- initially bare tetragonal SrTiO3(001), TiO2-ended, after replacing 0.8 O per nm² by 2 Br each, 1.21 nm² cell: r2SCAN+rVV10 mean Bader charge before modification of surface Ti bonded to 1 Br of the added atoms 2.29 e, average Bader charge on surface Ti atoms with 1 added Br, after surface modification 2.23 e, dbb(Ti–O), mean over intact back bonds, before modification, surface Ti bonded to 1 added Br 1.926 angstrom, final mean length of surviving Ti–O back bonds at surface Ti coordinated by 1 added Br 1.929 angstrom
- initially bare Ge(100), with buckled dimers (p(2×2)), after adsorbing 7.8 Cl per nm², 1.28 nm² cell: r2SCAN+rVV10 (remark: a rebuilt layer, which a real surface needn't reach) mean Bader charge before the modification, lifted surface Ge bonded to 3 Cl of the added atoms 0.03 e, mean Bader charge after the modification, lifted surface Ge bonded to 3 Cl of the added atoms 1.46 e
- O-substituted ZrN(100) (9.5 N per nm² replaced, starting from the bare surface), 0.84 nm² cell: r2SCAN+rVV10 mean Bader charge before modification of surface Zr bonded to 3 O of the added atoms 1.99 e, average Bader charge on surface Zr atoms with 3 added O, after surface modification 1.51 e, dbb(Zr–N), mean over intact back bonds, before modification, surface Zr bonded to 3 added O 2.166 angstrom, final mean length of surviving Zr–N back bonds at surface Zr coordinated by 3 added O 2.298 angstrom